Simulation summary

Ag in Fm-3m, W on Ag's site at the intrinsic stacking fault on (111) / r2SCAN / local magnetic moment on W in the site adjacent to the fault plane: 2.23 μB / magnetic moment of the tungsten atom at a site remote from the fault plane: 2.10 μB
Mo in Im-3m, solute W on the (110) surface, unreconstructed, with the step along [1-11], on the vicinal (5 4 -1) surface with terraces 11.5 Å wide, one W per 8.1 Å of step, with W in place of a step-edge Mo atom / r2SCAN+rVV10 on rescaled PBEsol geometries / W magnetic moment: 0.0 μB